| compound | space group | method | result |
|---|---|---|---|
| monoclinic AgNI | P2<sub>1</sub>/c, No. 14 | r²SCAN+rVV10 | atomic volume 28.3 A^3/atom |
| orthorhombic RhGdSi | Pnma, No. 62 | r²SCAN | distance between the nearest rhodium and silicon atoms 2.45 Å; distance between the nearest gadolinium and rhodium atoms 2.96 Å |
| orthorhombic InPd<sub>2</sub>Sc<sub>6</sub> | Immm, No. 71 | r²SCAN | plasma energy 1.46 eV; square root of the mean-square Fermi velocity 1.54 ×10⁵ m/s; ρλ 39.7 ×10⁻¹⁶ Ω m²; lowest free-carrier plasma energy 1.30 eV; largest intraband plasma frequency 1.65 eV; resistivity scaling figure of merit ρλ for the best axis 31.8 ×10⁻¹⁶ Ω m² |
| monoclinic PtZnY<sub>2</sub>O<sub>6</sub> | P2<sub>1</sub>/c, No. 14 | r²SCAN | Bader volume averaged over Y sites 12.1 Å3; Bader volume averaged over Zn sites 8.3 Å3; Bader volume averaged over Pt sites 12.2 Å3; Bader volume averaged over O sites 11.9 Å3 |
| orthorhombic Nb<sub>2</sub>C (niobium hemicarbide) | Pnnm, No. 58 | r²SCAN | PDOS(E<sub>F</sub>) of niobium 4d orbitals per eV per atom of Nb 0.48; PDOS(E<sub>F</sub>) of carbon 2p orbitals per eV per atom of C 0.079 |
| orthorhombic Sr<sub>5</sub>P<sub>4</sub> | Cmce, No. 64 | r²SCAN+rVV10 | Bader volume averaged over Sr sites 20.1 Å3; Bader volume averaged over P sites 36.9 Å3 |
| cubic PbCo<sub>6</sub>Y<sub>12</sub> | Im-3, No. 204 | r²SCAN | electron population outside the atomic regions per formula unit 1.44 |
| monoclinic Zn<sub>3</sub>Mn<sub>4</sub>Y<sub>2</sub>C<sub>3</sub> | C2/c, No. 15 | r²SCAN | number of 2p electrons per carbon atom in filled states 3.4; occupied C 2p band center relative to the Fermi level -3.72 eV |
| triclinic MnNaBr<sub>5</sub> | P-1, No. 2 | r²SCAN+U+rVV10 | convex hull distance ΔE<sub>hull</sub> 133 meV atom⁻¹; crystal density 4.11 g/cc |
| monoclinic MgGeS<sub>3</sub> | P2<sub>1</sub>/c, No. 14 | r²SCAN+rVV10 | electron band mass 0.46 m₀ |
| Ti6CuZn | P4/mmm | r²SCAN | plasma energy 2.27 eV; square root of the mean-square Fermi velocity 1.59 ×10⁵ m/s; ρλ 17.3 ×10⁻¹⁶ Ω m²; lowest free-carrier plasma energy 2.04 eV; largest intraband plasma frequency 2.37 eV; resistivity scaling figure of merit ρλ for the best axis 16.1 ×10⁻¹⁶ Ω m² |
| orthorhombic Sn<sub>2</sub>Ni<sub>2</sub>NbLa | Pmn2<sub>1</sub>, No. 31 | HSE06 | computed bandgap energy 0.38 eV |
| monoclinic Al<sub>2</sub>MgBa<sub>2</sub>Sb<sub>4</sub> | C2/m, No. 12 | r²SCAN+rVV10 shifted to the HSE06 gap | computed E<sub>onset</sub> − E<sub>g</sub> 0.72 eV; direct absorption onset at α = 10 μm⁻¹ 1.68 eV; α<sub>direct</sub> at λ = 589 nm 20 per μm; maximum theoretical PV efficiency for a 0.5-micrometer-thick absorber (direct absorption only) 2.1 % |
| rhombohedral Au<sub>15</sub>Ag<sub>2</sub>Ba<sub>2</sub> | R-3m, No. 166 | r²SCAN | DOS at the Fermi level (SOC included) 0.23 per eV per atom |
| monoclinic RhCa<sub>2</sub>Ge<sub>2</sub> | C2/m, No. 12 | r²SCAN | stiffness matrix element C<sub>11</sub> 93.9 GPa; stiffness matrix element C<sub>12</sub> 48.4 GPa; stiffness matrix element C<sub>13</sub> 36.4 GPa; stiffness matrix element C<sub>22</sub> 137 GPa; stiffness matrix element C<sub>23</sub> 38.0 GPa; stiffness matrix element C<sub>33</sub> 142 GPa |
| cubic PdSrBa<sub>3</sub> | Pm-3m, No. 221 | r²SCAN | Bader volume averaged over Ba sites 43.1 Å3; Bader volume averaged over Sr sites 87.9 Å3; Bader volume averaged over Pd sites 45.2 Å3 |
| hexagonal PdMnGe | P-62m, No. 189 | r²SCAN | logarithmic derivative of the magnetic moment with respect to volume 0.55; bulk modulus 115 GPa |
| orthorhombic BiSn<sub>3</sub> | Immm, No. 71 | r²SCAN+rVV10 | interband ε<sub>2</sub> at 3 eV 6.1; interband ε<sub>2</sub> at 5 eV 3.8 |
| triclinic Sn<sub>2</sub>PuRbBr<sub>8</sub> | P-1, No. 2 | r²SCAN+U | convex hull distance ΔE<sub>hull</sub> 48 meV atom⁻¹; crystal density 4.32 g/cc |
| monoclinic PtNa<sub>4</sub>O<sub>4</sub> | C2/m, No. 12 | r²SCAN | atomic volume 13.3 A^3/atom |
| Mg2PdBi | P4/mmm | r²SCAN | unscreened free-electron (Drude) plasma energy 7.29 eV; lowest principal unscreened plasma frequency 6.60 eV; lowest plasmon excitation energy 12.04 eV; localized surface plasmon resonance quality factor −ε<sub>1</sub>/ε<sub>2</sub> at 633 nm 2.1; solar absorptance of an opaque sample 20 %; visible light transmittance of a 10 nm film 34 % |
| hexagonal Mn5Si3 | P63/mcm | r²SCAN | μ<sub>0M</sub> 1.62 T; electron spin polarisation at ε<sub>F</sub> -8 % |
| hexagonal AlMg<sub>15</sub> | P-6m2, No. 187 | r²SCAN | resistivity × MFP, worst axis 13.3 ×10⁻¹⁶ Ω m² |
| LuRu4B4 | I41/acd | r²SCAN | number of 2p electrons per boron atom in filled states 2.4; occupied B 2p band center relative to the Fermi level -4.36 eV |